First-principles data

Crystal  Symmetry  System  Functional  Remark  Result
B6Mg3Ni20  Fm-3m  -  DFT-LDA  doubtful: it includes the strain energy of another functional's geometry  E_f -0.36 eV atom⁻¹
ordered HfS0.5SeTe0.5  P3m1  neutral Se vacancy (site 1 of 2), 24-atom cell, from the pure elements  RPBE  doubtful: it includes the strain energy of another functional's geometry  ΔEf 3.65 eV